Calculated properties

Mg$_{16}$Cr$_7$PN$_{24}$ [Pm, #6]
functional: DFT (r2SCAN)
remark: the magnetic order is undecided
net magnetization: 0.1 μ_B/atom